Calculated properties

We ran r²SCAN+D3(BJ) on C7H8Se (P2_1) (at p = 1 GPa) (remark: without LO-TO splitting) and found that its highest phonon wavenumber at q = 0 (without LO–TO splitting) is 3213 cm⁻¹.

When the V-Rh-Pd compound V6RhPd (Pm-3) is calculated with DFT (PBEsol) (remark: without LO-TO splitting), the highest phonon wavenumber at q = 0 (without LO–TO splitting) is 293 cm⁻¹.

We ran PET-OMat-S (machine-learned potential) on Cd2Mg4S5Se (P3m1) (remark: without LO-TO splitting) and found that its highest phonon wavenumber at q = 0 (without LO–TO splitting) is 373 cm⁻¹.

When La3Au3Sb2AsH3 (R3) is calculated with PET-MAD-S 1.6 (machine-learned potential) (remark: without LO-TO splitting), the highest phonon wavenumber at q = 0 (without LO–TO splitting) is 1195 cm⁻¹.